First-principles data

| crystal | system | theory | remark | result |
|---|---|---|---|---|
| bcc Mo(110) / Lu-terminated C15 Al2Lu(111) junction | bottom layer first, 14 lower to 4 upper surface cells, strain at most 2.9%, close-packed rows parallel | RPBE | the same calculation in r2SCAN missed its lab check; an idealized interface | work of adhesion (between the lower Mo and the upper Al2Lu) 2.48 J/m² |
| Cu(111) under a methylated silica monolayer that faces it with 4 Si–H groups per Si8O12 cell | as a model for low-κ dielectrics | r2SCAN+rVV10 | not checked against measurements; an idealized interface | work of adhesion 0.255 J/m² |
| fcc Cu(111) / D513 Pd2Al3(11-20) junction | stacking from bottom to top, 20:3 coincidence cell, strain ≤ 1.1%, close-packed rows rotated by 13° from one crystal to the next | r²SCAN | this method missed its lab check; an idealized interface | work of adhesion (between the lower Cu and the upper Pd2Al3) 2.47 J/m² |
| coherent interface of C54 TiSi2(001) with Al-terminated α-Al2O3(0001) | 0.1° twist, 1:1 matching of 2D unit cells, 0.4% and -0.2% strain on the Al2O3 side, axes a, b, c in order of increasing length | r2SCAN+rVV10 | the same calculation in r2SCAN missed its lab check; an idealized interface; a lower structure may exist; the interface was relaxed in a higher electronic state | work of adhesion 1.54 J/m²; work of separation (each face keeping its interfacial atoms) 1.94 J/m² |
| two-terminal structure with fcc Rh(111) leads joined by a bcc Ta(110) film of 4 atomic layers | stack listed bottom to top, 11:9:11 surface unit cells, maximum strain 0.4%, twist between close-packed rows of successive crystals 5° then 5°, leads aligned | GGA-PBEsol | the same calculation in r2SCAN missed its lab check; an idealized interface | work of adhesion (between the Ta and the upper Rh) 5.74 J/m² |
| the fcc Rh(111) / Mo-terminated A15 Mo3Al(001) junction | listed from the bottom up, matched at 15:4 surface cells, strained by up to 2.1%, each crystal's close-packed rows turned from the last one's by 14° | GGA-PBEsol | the same calculation in r2SCAN missed its lab check; an idealized interface | work of adhesion (between the lower Rh and the upper Mo3Al) 5.21 J/m² |
| fcc Cu(111) / C54 TiSi2(001) junction | layers listed bottom to top, 13:4 surface-cell match, strain up to 2.4%, close-packed rows of each crystal rotated 15° from those of the previous one, a < b < c setting | r²SCAN | this method missed its lab check; an idealized interface | work of adhesion (between the lower Cu and the upper TiSi2) 2.52 J/m² |
| stack of N-terminated rock-salt TaN(111) (bottom) and fcc Cu(111) (top) | stacking from bottom to top, 9:13 coincidence cell, strain ≤ 1.2%, close-packed rows rotated by 14° from one crystal to the next | GGA-PBEsol | the same calculation in r2SCAN missed its lab check; an idealized interface | work of adhesion (between the lower TaN and the upper Cu) 1.27 J/m² |
| the fcc Cu(111) / 1 atomic plane of hcp Ti(0001) / fcc Cu(111) junction | listed from the bottom up, matched at 4:3:4 surface cells, strained by up to 0.4%, each crystal's close-packed rows turned from the last one's by 30° then 30°, the two leads twinned | RPBE | the same calculation in r2SCAN missed its lab check; an idealized interface; a layer is distorted or partly rebuilt | work of adhesion (between the lower Cu and the Ti) 2.77 J/m²; work of adhesion (between the Ti and the upper Cu) 2.91 J/m² |
| the bcc W(110) / 1 atomic plane of hcp Ti(0001) / bcc W(110) junction | listed from the bottom up, matched at 15:14:15 surface cells, strained by up to 1.3%, close-packed rows parallel | r²SCAN | this method missed its lab check; an idealized interface; a layer is distorted or partly rebuilt | work of adhesion (between the Ti and the upper W) 5.47 J/m² |
| Ti-terminated rock-salt TiN(111) / CsCl-type RuAl(110) junction | stacking from bottom to top, 10:6 coincidence cell, strain ≤ 1.2%, close-packed rows rotated by 19° from one crystal to the next | RPBE | the same calculation in r2SCAN missed its lab check; an idealized interface | work of adhesion (between the lower TiN and the upper RuAl) 4.08 J/m² |
| Ir/ZrN/Ir via interface, fcc Ir(111) on both sides, with 4 atomic planes of rock-salt ZrN(001) | stack listed bottom to top, 5:3:5 surface unit cells, maximum strain 1.8%, twist between close-packed rows of successive crystals 14° then 14°, leads aligned | GGA-PBEsol | the same calculation in r2SCAN missed its lab check; an idealized interface | work of adhesion (between the ZrN and the upper Ir) 2.66 J/m² |